DFT (PBE) predicts that Mg2Hg2Se2TeS [Pm] has a bulk elastic modulus of 42 GPa.